Calculated properties

1. silicon nitride Si-N scission by HF2⁻ with NH4⁺ (aqueous, cluster model SiF3-NHSiH3), 3 extra explicit H2O, [preassociated etchant] = 1 M, associative mechanism: r2SCAN-D4/SMD//B3LYP-D4 (remark: this method missed its lab check) Gibbs energy of the third intermediate relative to the separated reactants (adduct, 25 °C) -61.0 kJ/mol, Gibbs energy of the fourth transition state relative to the separated reactants (2 H transfers, 25 °C) -48.4 kJ/mol
2. Si0.5Ge0.5(100)-(2×1), with one H on each dimer atom, etch step H(g) → H (on its neighbour Ge), with the surface's Ge-Ge parted (the first reaction of H• near the Si-Ge back bond of (*Ge)(*Si)SiH2; once the site has reacted with 1 H2), near the site: one Ge atom starts bonded to Si at 2.39, Ge at 2.43, Ge at 2.44, Ge at 2.45 Å, 1.22 nm² cell: HSE06-D3(BJ)//r2SCAN+rVV10 (remark: not checked against measurements; one random arrangement of the alloy) reaction energy (from the separated reactants to the product) -0.79 eV
3. CoSi (cobalt monosilicide) in P2_13, #198, B bound to the Co vacancy, boron with 3 Co and 4 Si in its coordination shell: r2SCAN meta-GGA shortest B-Co distance 1.99 Å, shortest B-Si distance 2.06 Å, distance of B from the nearest ideal Co site (a vacated one) 0.89 Å
4. hexagonal lanthanum(III) oxide, Hf dopant on a La site neighboring a Hf dopant on a La site (Hf_La–Hf_La), charge +1, spin 1/2, about C1 symmetry, nucleus: Hf with 5 O at 2.02 to 2.12 Å, part of the defect and with the most spin: PBEsol on HSE06 geometries (remark: this charge is never the stable one; the isotropic part lacks core polarization) isotropic ¹⁷⁷Hf hyperfine coupling a 12.6 MHz, axial ¹⁷⁷Hf hyperfine coupling b (A∥ = a + 2b) 5.04 MHz
5. the reaction Cu(hfac)(cod)(g) + Al(CH3)3(g) → Cu(s) + Al(hfac)(CH3)2(g) + cod(g) + CH3(g), cod: 1,5-cyclooctadiene, hfac: hexafluoroacetylacetonate: optB88-vdW//rev-vdW-DF2 (remark: this method missed its lab check, putting depositions too far uphill) electronic reaction energy -0.18 eV, reaction free energy with each gas at 1 bar (200 °C) -0.93 eV, reaction free energy with each gas at 1 bar (300 °C) -1.07 eV, reaction free energy with each gas at 1 bar (400 °C) -1.21 eV
6. reaction Co(tmeda)Cl2* → Co(tmeda)Cl* + Cl* on Si-terminated CoSi2(111), tmeda: tetramethylethylenediamine: harmonic transition-state theory on RPBE//rev-vdW-DF2 log10 of the forward rate constant in s⁻¹ (200 °C) 11.9, log10 of the forward rate constant in s⁻¹ (300 °C) 12.0, log10 of the forward rate constant in s⁻¹ (400 °C) 12.1, log10 of the backward rate constant in s⁻¹ (300 °C, per site at unit coverages) 9.1, log10 of the reaction probability per collision from the gas (300 °C) -5.2
7. ceria (cerium(IV) oxide), O vacancy (V_O), μ_tot(q = +1) = 1 μB, μ_tot(q = 0) = 2 μB: HISS (remark: this method missed its lab check) transition level above valence band (+1/0) 3.06 eV, transition level below conduction band (+1/0) 1.21 eV
8. zircon-type hafnium orthosilicate, B dopant on a Si site neighboring a H interstitial defect (B_Si–H_i), charge -1, spin 1/2, about C1 symmetry, nucleus: O with 1 Si at 1.65 Å and 2 Hf at 2.08 to 2.26 Å, 2.81 Å from the atom with the most spin: HSE06 hybrid DFT (remark: this charge is never the stable one) isotropic ¹⁷O hyperfine coupling a -45.7 MHz, axial ¹⁷O hyperfine coupling b (A∥ = a + 2b) -7.17 MHz, quadrupole coupling eQVzz/h of ¹⁷O 3.03 MHz, field-gradient asymmetry η 0.87, net spin on the atom (in its Voronoi cell) 0.054 electrons, net s spin on the atom (in its PAW sphere) 0.005 electrons
9. gaseous Pd(OH)(Me-amd), name: (N,N'-dimethylacetamidinato)(hydroxo)palladium: binary-encounter-Bethe (BEB) theory on G0W0 levels//ωB97X-D3(BJ) (remark: not checked against measurements) total electron-impact ionization cross section at 70 eV 24.7 Å², total electron-impact ionization cross section at 100 eV 24.3 Å², total electron-impact ionization cross section at 200 eV 19.8 Å², total electron-impact ionization cross section at 500 eV 11.9 Å², total electron-impact ionization cross section at 1000 eV 7.30 Å²
10. initially bare TiN(100), then modified (N replaced by 2 O: 8.4 per nm²), recoil ejection of O from the surface, kick along the outward normal to the O atom, which has 3 O-Ti bonds to the surface and lies 0.21 Å below the highest atom, 0.71 nm² cell at 0 K, one trajectory after a recoil of 11.51 eV: r2SCAN molecular dynamics magnetic moment within the O's atomic spheres (at 4.63 fs) 0.00 μB, magnetic moment within the O's atomic spheres (at 9.63 fs) 0.00 μB, magnetic moment within the O's atomic spheres (at 14.37 fs) 0.00 μB, magnetic moment within the O's atomic spheres (at 21.11 fs) 0.80 μB, magnetic moment within the O's atomic spheres (at 29.07 fs) 0.95 μB, magnetic moment within the O's atomic spheres (at 38.3 fs) 1.07 μB
11. interstitial F in the subsurface of ferromagnetic Ni(111), least strongly bound atom of the F adlayer (10.5 nm⁻², 5 per cell), lowest-energy site at a depth of up to 2.15 Å, other adatoms remaining on the surface: rev-vdW-DF2 height of F above the clean surface's top atoms 0.02 Å, distance from F to the nearest Ni 1.89 Å, distance from F to the nearest other F of the layer 3.67 Å, Bader charge of F -0.70 e, change in the slab's magnetic moment 1.0 μB
12. Si substituting for Al at the coincidence interface of NiAl(110) with N-terminated wurtzite AlN(000-1), most compressed Al site substituted (one solute per 0.93 nm²), 8:11 commensurate cells, misorientation 12.4°, AlN strains 3.7% and -2.7%: r2SCAN meta-GGA (remark: not checked against measurements; an idealized interface, with no sites tried inside the AlN) segregation energy from a substitutional site in bulk NiAl (negative if bound) -0.03 eV
13. heavily Se-doped GaAlAs2 (P-4m2) with 3.12% substitution on the As sublattice (6.8×10²⁰ cm⁻³), ordered alloy supercell, periodic charge-neutral doping, pristine r2SCAN lattice constants: r2SCAN meta-GGA (remark: not checked against measurements) change from spin-orbit coupling in the Fermi level's depth in the band (undoped host with as many electrons in rigid bands) -0.001 eV
14. clean Ge(001)-2×1, reaction SiH2Cl2(g) → SiHCl2* + H* (dissociative adsorption; SiHCl2 goes to the Ge atom and H to the Ga atom) at the two atoms of one dimer (bare Ge and bare Ga), 2.56 nm² cell: r2SCAN+rVV10 zero-point correction to the activation barrier (from the adsorbed state) -0.04 eV, zero-point correction to the transition-state energy (relative to the separated reactants) -0.02 eV, zero-point correction to the adsorption energy before reaction 0.01 eV, zero-point correction to the reaction energy (from the separated reactants to the product) -0.02 eV
15. zinc-blende ZnSe in F-43m, interstitial Pt, with the pure elements as reservoirs: r2SCAN with HSE06 band edges (remark: a lower state may be missing; not checked against measurements) formation energy with Fermi level in mid gap 2.19 eV, most stable charge with Fermi level in mid gap 0.00 e
16. AlAs8Ga7 in F-43m, #216, Pd dopant on an Al site (Pd_Al), atomically ordered alloy: HSE06 hybrid DFT highest stable charge 1 e